Simulation summary

Formula  Symmetry  System  Theory  Remark  Specific surface energy [J/m²]
trigonal Ge2TeO6  P-31m  (10-11) face  r2SCAN meta-GGA  -  0.5
cubic Co6TiSc  Fm-3m  (211) face  r2SCAN meta-GGA  perhaps lowered by a distortion  2.0
orthorhombic SnZnMn2  Cmcm  (110) face  r2SCAN+rVV10  -  1.0
tetragonal CaBeC2O6  P-421m  (212) face  r2SCAN meta-GGA  -  0.5
orthorhombic AlFe3Ti2  Cmcm  (010) face  r2SCAN meta-GGA  -  2.2
ThMn2AlGe  I4mm  (103) surface  r2SCAN meta-GGA  -  1.3
rhombohedral Ir2HfBa4O12  R-3m  (0001) face  r2SCAN meta-GGA  -  0.5
LiCa2BiO  P4/mmm  (211) surface  r2SCAN+rVV10  -  0.9